Calculated properties

zinc-blende boron monophosphide (space group F-43m), Mo on the B site, 1×10²⁰ cm⁻³ of defects in the -1 charge state, neglecting phonon-carrier scattering / HSE06 (partly with r2SCAN force constants) + T-matrix and Boltzmann transport (remark: the same calculation in r2SCAN missed its lab check on dopants that give free carriers; from a small supercell, whose images affect the defect strongly) / mean inverse phonon lifetime at 1.5 THz from defect-induced force-constant changes alone: 0.087 ns⁻¹ / mean inverse phonon lifetime at 2 THz from defect-induced force-constant changes alone: 0.28 ns⁻¹ / mean inverse phonon lifetime at 3 THz from defect-induced force-constant changes alone: 1.5 ns⁻¹ / mean inverse phonon lifetime at 4 THz from defect-induced force-constant changes alone: 5.1 ns⁻¹ / mean inverse phonon lifetime at 6 THz from defect-induced force-constant changes alone: 140 ns⁻¹ / mean inverse phonon lifetime at 8 THz from defect-induced force-constant changes alone: 180 ns⁻¹
C + Ne system (two neutral atoms in free space), pair potential normalized to the Coulomb repulsion of the bare nuclei, lowest electronic state obtained / scalar-relativistic r2SCAN (remark: not checked against measurements) / ratio of the interatomic potential to the unscreened nuclear Coulomb repulsion at 1.3 Å: 0.00490 / ratio of the interatomic potential to the unscreened nuclear Coulomb repulsion at 1.4 Å: 0.00362 / ratio of the interatomic potential to the unscreened nuclear Coulomb repulsion at 1.5 Å: 0.00265 / ratio of the interatomic potential to the unscreened nuclear Coulomb repulsion at 1.6 Å: 0.00191 / ratio of the interatomic potential to the unscreened nuclear Coulomb repulsion at 1.8 Å: 0.000926 / ratio of the interatomic potential to the unscreened nuclear Coulomb repulsion at 2 Å: 0.000391
H<sub>2</sub>S adsorbed on hydroxylated α-quartz SiO<sub>2</sub>(0001) with 9.7 geminal OH groups per nm², non-dissociative adsorption, θ = 0.70 nm⁻² / r2SCAN+rVV10 / deformation energy of the surface: 0.01 eV / deformation energy of the adsorbate: 0.00 eV / interaction energy of the strained adsorbate and surface in the distortion/interaction analysis: -0.28 eV / E<sub>ads</sub>,nl (nonlocal dispersion part of the adsorption energy): -0.12 eV / zero-point energy change upon adsorption (ΔZPE): 0.04 eV / highest harmonic wavenumber of the adsorbate: 2708 1/cm
iodine transfer from adsorbed SiBr<sub>2</sub>I<sub>2</sub> to the Si-terminated (10-11) surface of hexagonal MoSi<sub>2</sub> to form adsorbed SiBr<sub>2</sub>I / RPBE//rev-vdW-DF2 (remark: not checked against measurements; the surface itself rearranges) / energy change of the surface reaction, each species adsorbed on its own: -0.76 eV
amorphous phase of In-Ga-Zn-O with 5:1:6 cation stoichiometry, O atom (neighbours Zn at 1.95 Å (which has 4 O), Zn at 1.98 Å (5 O), Zn at 2.03 Å (4 O), In at 2.17 Å (5 O); 2.93 Å from the defect) at an O vacancy (charge +1; the missing O was bonded to 1 In, 1 Ga and 2 Zn; nearest metals Ga at 1.6 Å, In at 2.1 Å, Zn at 2.2 Å, Zn at 2.9 Å and Zn at 2.9 Å) / LAK on r2SCAN geometries (remark: not checked against measurements; a learned potential made the glass; it may ionize in a larger cell; this form is never the stable one in HSE06) / isotropic component of the ¹⁷O hyperfine tensor: -55.2 MHz / oxygen-17 principal hyperfine parameter A of smallest magnitude: -42.3 MHz / principal ¹⁷O HFCC (middle in magnitude): -42.7 MHz / principal value of A(¹⁷O) with the largest magnitude: -80.8 MHz
pristine a-InGaZnO<sub>4</sub> after adsorption of 6.9 H/nm², removal of one surface atom as H2O(g), 1.16 nm^2 surface supercell / r2SCAN+rVV10 (remark: not checked against measurements; a rebuilt layer, which a real surface needn't reach; an upper bound; one patch of a glass that a learned potential made) / energy cost of removal at the easiest site found, with any ligands abstracted from the surface: 0.96 eV
theta-Al<sub>2</sub>O<sub>3</sub> (001) slab model (space group C2/m, 6 cation layers, no substrate), indices based on a 11.8 × 2.9 × 5.6 Å unit cell, -2% in-plane biaxial strain, no adsorbates / r2SCAN on r2SCAN+rVV10 geometries (remark: not checked against measurements) / surface energy σ (mean of both faces, relative to the equally strained crystal): 2.3 J/m^2 / energy relative to the bulk α (corundum, R-3c) phase without strain: 479.9 meV per cation / energy of the equally strained crystal that it was cut from relative to the bulk α (corundum, R-3c) phase without strain: 84.3 meV per cation / absolute vacuum-level difference between the two surfaces: 0.00 eV
amorphous HfO<sub>2</sub> with 6.7×10¹⁴ OH/cm², 2,2,6,6-tetramethyl-3,5-heptanedione (enol) adsorbed, simulation cell cross-section 2.39 nm² / transition-state theory on r2SCAN+rVV10 (remark: not checked against measurements; one patch of a glass that a learned potential made) / activation energy for molecular desorption from the Arrhenius equation at 250 °C: 1.64 eV / log10(A<sub>des</sub> / s⁻¹) for molecular desorption at 250 °C: 18.9 / common logarithm of k<sub>des</sub> in s⁻¹ for the molecularly adsorbed species leaving intact at 150 °C: -0.6 / common logarithm of k<sub>des</sub> in s⁻¹ for the molecularly adsorbed species leaving intact at 250 °C: 3.2 / common logarithm of k<sub>des</sub> in s⁻¹ for the molecularly adsorbed species leaving intact at 350 °C: 5.7 / common logarithm of k<sub>des</sub> in s⁻¹ for the molecularly adsorbed species leaving intact at 450 °C: 7.5
Si-N bond breaking by H2O (H<sub>3</sub>PO<sub>4</sub>-assisted, aqueous, Si3N4 cluster model Si(NH<sub>2</sub>)<sub>2</sub>F-N(SiH<sub>3</sub>)<sub>2</sub>), 3 additional explicit water molecules, 1 M etchant, associative mechanism / LC-ωPBE-D3(BJ)/SMD//B3LYP-D4 (remark: this method missed its lab check; in ωB97M-V/SMD it lies below a neighboring minimum, so is no barrier from that side) / ΔG of TS2 vs. separated reactants (H transfer, 25 °C): -0.5 kJ mol⁻¹ / free energy of the fifth transition state (hydrogen transfer) with respect to the isolated reactants at 25 °C: -60.8 kJ mol⁻¹
gas-phase dissociation InMe2Cl → InMeCl + CH3 / ωB97M-V//ωB97X-D3(BJ) (remark: not checked against measurements) / 0 K bond dissociation energy: 2.70 eV
4-layer stack of InSe in AbbA BaaB AccA CaaC stacking, site order: bottom to top, uppercase = anion / optB86b-vdW (remark: not checked against measurements) / VBM relative to the vacuum level above: -5.625 eV / conduction-band minimum (CBM) measured from the upper-surface vacuum level: -4.935 eV
Si(001) 2×1 surface, H-terminated away from the reaction site, with one Ga atom immediately beneath the site, reaction SiHCl3(g) → SiHCl2* + Cl* (dissociative adsorption) at the two atoms of one dimer (bare Si and bare Si), periodic surface cell, 2.36 nm² / transition-state theory on rev-vdW-DF2//r2SCAN+rVV10 (remark: r2SCAN+rVV10 missed its lab check on barriers) / log10 k<sub>ads</sub>→TS (k in s⁻¹) at 800 °C: 10.2 / log10 k<sub>ads</sub>→TS (k in s⁻¹) at 1000 °C: 10.5
amorphous gallium zinc oxide with an atomic Ga:Zn ratio of 1:5, Zn atom (bonded to 3 O and 1 H; to 4 O without the defect; 1.77 Å from the defect) at an O vacancy holding two H (charge 0; as two H on metals; the missing O was bonded to 2 Ga and 1 Zn; nearest metals Ga at 1.7 Å, Zn at 1.9 Å, Ga at 2.9 Å, Zn at 3.4 Å and Zn at 3.6 Å) / DFT (r2SCAN) (remark: not checked against measurements; a learned potential made the glass; includes a lasting rearrangement of the glass; with the core hole its sign may differ) / Zn 1s XPS binding energy shift (initial-state approximation) referenced to the mean of all Zn sites in the defect-free film: 0.48 eV / initial-state ΔBE(Zn 1s) vs. the same atom without the defect: 0.63 eV
aqueous-phase Si–O bond cleavage by H2O in a Si(OSiH<sub>3</sub>)(CH<sub>3</sub>)<sub>2</sub>-OSiH<sub>3</sub> cluster model of low-k organosilicate glass, associative reaction in pure water with 3 more waters included explicitly / ωB97M-V/SMD//B3LYP-D4 (remark: this method missed its lab check; the change with temperature is unreliable) / ΔG‡ at 80 °C (maximum rise in G from the reactants or any prior minimum): 139.7 kJ mol⁻¹ / per-bond log10 TST rate (rate in s⁻¹) in water alone at T = 80 °C: -7.8 / ΔG‡ at 160 °C (maximum rise in G from the reactants or any prior minimum): 154.8 kJ mol⁻¹ / per-bond log10 TST rate (rate in s⁻¹) in water alone at T = 160 °C: -5.7
gas-phase reaction AlMe(OMe)2 → Al(OMe)2 + Me / ωB97M-V//PBE0-D3(BJ) (remark: not checked against measurements) / bond dissociation energy at 298 K (as an enthalpy): 366.1 kJ mol⁻¹ / ΔG (298 K, 1 bar): 322 kJ mol⁻¹ / ΔG (500 K, 1 bar): 290 kJ mol⁻¹ / ΔG (700 K, 1 bar): 259 kJ mol⁻¹
bare (110) surface of rutile GeO<sub>2</sub>, reaction Ge* + HCOOH(g) → Ge(HCOO)* + H* (on O) at a top Ge atom (originally bonded to 5 O), 1.43 nm^2 surface supercell / ωB97M-V//r2SCAN+rVV10 (remark: not checked against measurements; sensitive to the slab's thickness) / energy change on ligand uptake: -2.61 eV